Q: What does r2SCAN meta-GGA give for CaNiCuP$_2$ (No. 129)?
A: The net magnetic moment is 0.0 μB/atom.

Q: What does r2SCAN meta-GGA give for LiGeTe$_2$ (No. 2)?
A: The net magnetic moment is 0.0 μB/atom.